A neutral V-on-Ni antisite in V2CoNiSi2 (space group R-3m) (24-atom cell, from the pure elements) was studied in PBEsol, where its formation energy E_f equals 0.34 eV.
Within PBEsol, V_{Nb}[0] in tetragonal SrNbO3 (periodic cell with 30 atoms) is found to have a DOS near EF (about ±0.4 eV) of 0.107 states/eV per atom.
Within r2SCAN+rVV10, ZrSn2PtSe8 (space group C2) is found to have an effective mass of electrons of 0.70 m_e.
The (100) surface of Cu2FeSnS4 (space group I-42m) (10.8 Å film) was studied in PBEsol (remark: not the ground state), where its mean nearest-neighbour distance equals 2.234 angstrom, its slab thickness between the outermost nuclei equals 10.43 angstrom and its minimum distance between any two atoms equals 2.123 angstrom.
A neutral Cs vacancy in Cs2Pt2NiSe4 (space group Fmmm) (36-atom cell) was studied in PBEsol, where its calculated width of the largest electronic gap close to EF equals 0.641 eV and its calculated energy separation between the highest filled and lowest empty states equals 0.000 eV.
The (100) facet of Ru6Pt (space group C2/m) (film thickness 13.3 Å) was studied in vdW-DF3-opt2, where its calculated E_gap equals 0.00 eV.
Within r2SCAN, the (100) facet of K2ThAu2Te4 (space group C2/m) (film thickness 8.1 Å) is found to have an IP of 4.46 eV.
Within PBEsol, Sn substituting for Nb in Sc3NbO (space group R-3m) (1 in 7) is found to have a DOS near EF (about ±0.4 eV) of 0.877 states/eV per atom.
F_{O} (site 2 of 3) in Y4S3O4 (space group Amm2) (1-in-12 replacement) was studied in HSE06 (remark: doubtful: it includes the strain energy of another functional's geometry), where its ΔE_sub equals 0.47 eV.
Within PET-OMat-S (machine-learned potential), the (110) facet of CoNi2Zn (space group P4/mmm) (film thickness 7.1 Å) is found to have a specific surface energy of 2.01 J/m^2.
Within HSE06, the (010) facet of Au6Ag5Ge (space group C2/m) (film thickness 13.0 Å) is found to have a DOS near EF (about ±0.2 eV) of 0.234 states/eV per atom.
Si_{Ga} in Pd7GaAs2 (space group I4/mmm) (1-in-5 replacement) was studied in r2SCAN, where its DOS near EF (about ±0.4 eV) equals 0.363 states/eV per atom.